DFT results

trigonal La2Se5Sr2 (P-3m1) was studied in r²SCAN+rVV10, where its magnetic moment per atom equals 0.00 μ_B/atom.
Within r²SCAN, tetragonal CuGa2Mg (P4/mmm) is found to have a magnetic moment per atom of 0.00 μ_B/atom.